First-principles data

Task: estimate the r²SCAN+rVV10 shifted to the HSE06 gap result for C25H28O4 [P1].
Answer: static index of refraction (electronic only) 1.71, electronic dielectric constant 2.94, optical constant n at 589 nm 1.75, zero-frequency electronic birefringence Δn(0) 0.253, double refraction for 589 nm light 0.298 and Abbe number (νd) 27